First-principles data

At the r2SCAN+D3(BJ) level, RhPt2Zn (10-10) (R-3m) (7.9 Å film) (remark: doubtful) shows a magnetization M of 0.28 μ_B/atom.
At the r²SCAN level, Ni3Fe (100) (P4/nmm) (3.7 Å film) shows a magnetization M of 1.38 μ_B/atom.
According to PBEsol+SOC, a (110)-oriented film of Co2Pt (about 7 Å thick ({100} on the underlying cubic axes), with Fe for the outermost Co) has a magnetization M of 1.62 μ_B/atom.
According to r²SCAN, CoPt3Ni3 (11-20) (R3m) (4.0 Å film) has a magnetization M of 0.90 μ_B/atom.
According to HSE06, CoNi2B (110) (Cmcm) (12.9 Å film) has a magnetization M of 0.60 μ_B/atom.
According to sX-LDA, CoFCl (P2_1/m) has a magnetization M of 1.00 μ_B/atom.
According to r²SCAN, RuIrCo4 (010) (Amm2) (7.8 Å film) has a magnetization M of 1.39 μ_B/atom.
According to HSE06, PdFe3CuNi2 (P1) has a magnetization M of 1.61 μ_B/atom.
At the PBEsol level, MnCo5Ga4 (110) (P4/mmm) (8.0 Å film) shows a magnetization M of 0.38 μ_B/atom.
At the PBEsol level, the (10-10) surface of Cs2ScCoBr6 (P-3m1) (13.1 Å film) shows a magnetization M of 0.20 μ_B/atom.
At the PBEsol level, MnNi3 (100) (I4/mmm) (3.5 Å film) (remark: not the ground state; doubtful) shows a magnetization M of 1.50 μ_B/atom.
According to BEEF-vdW, a two-dimensional structure of VSn2S4Se2 (C2/m) (1 layer) has a magnetization M of 0.11 μ_B/atom.
At the PBEsol level, Co2ZnAl3 (110) (P4/mmm) (8.1 Å film) shows a magnetization M of 0.02 μ_B/atom.
According to HSE06, the (11-20) surface of PtCoGe (P3m1) (8.1 Å film) has a magnetization M of 0.62 μ_B/atom.
At the HSE06+D3(BJ) level, a two-dimensional structure of NpSe3 (P2_1/m) (2 layers) shows a magnetization M of 0.75 μ_B/atom.
According to r2SCAN+rVV10, a two-dimensional structure of MnCoNiSe3 (P2_1/m) (2 layers) (remark: doubtful) has a magnetization M of 0.74 μ_B/atom.
According to HSE06, MoTlOI4 (C2) (remark: not the ground state) has a magnetization M of 0.14 μ_B/atom.
According to r²SCAN, Cs2NiCl5 (100) (I4mm) (7.2 Å film) has a magnetization M of 0.12 μ_B/atom.
At the r2SCAN+rVV10 level, LaPt2Ni3 (P6/mmm) shows a magnetization M of 0.31 μ_B/atom.
According to PBEsol, La4CoNi3O10 (P-1) has a magnetization M of 0.21 μ_B/atom.
According to HSE06, the (010) surface of Sc2Mn2Ga2C (C2/m) (4.9 Å film) has a magnetization M of 1.16 μ_B/atom.
At the r²SCAN level, Ni4Zn (I4/m) shows a magnetization M of 0.43 μ_B/atom.
According to PBEsol, RuRhPt2Co2Al6 (I4mm) has a magnetization M of 0.06 μ_B/atom.
According to r²SCAN, CoPtNi2 (P4mm) has a magnetization M of 0.92 μ_B/atom.
According to r2SCAN+rVV10, CaMnF6 (100) (C2/m) (3.9 Å film) has a magnetization M of 0.38 μ_B/atom.
According to r2SCAN+D3(BJ), the (100) surface of Cs2MoOF5 (I4mm) (12.9 Å film) has a magnetization M of 0.11 μ_B/atom.
According to r²SCAN, MnPd4 (110) (I4/m) (12.9 Å film) (remark: not the ground state) has a magnetization M of 1.07 μ_B/atom.
At the rVV10 level, a two-dimensional structure of MnPt3O8 (R-3m) (2 layers) (remark: not the ground state) shows a magnetization M of 0.25 μ_B/atom.
According to BEEF-vdW, Ba4ZrTaRu2O12 (R-3m) has a magnetization M of 0.15 μ_B/atom.
At the r2SCAN+rVV10 level, the (110) surface of Fe5Co2Pt2Ni (P4mm) (7.6 Å film) shows a magnetization M of 2.07 μ_B/atom.
At the BEEF-vdW level, HfFeGe (I4/mmm) shows a magnetization M of 0.70 μ_B/atom.
According to PBEsol, UCrO4 (001) (P2_1/c) (8.0 Å film) has a magnetization M of 0.67 μ_B/atom.